Calculated properties

Compound & System & Functional & Remark & Result \\
\hline
first intermediate in the aqueous cleavage of the Si-Si bond of Si(SiH3)2(OH)-SiH3 (a cluster model of silicon) by F⁻ with NH4⁺ & 3 further explicit waters, etchant at 1 mol/L, its parts already together, associative path; at this point: adduct & ωB97M-V/SMD//B3LYP-D4 & - & Wiberg bond index of the Si–Si bond to the leaving group 0.96; q_IAO(central Si) 0.52 e; IAO charge q(Si) of the leaving atom 0.37 e; Si-F Wiberg bond order (new bond) 0.16 \\
gaseous Hf(OiPr)4 & name: tetraisopropoxohafnium & ωB97M-V//ωB97X-D3(BJ) & not checked against measurements & vertical ionisation energy (VIE) 9.37 eV; ionization energy (adiabatic) 8.69 eV \\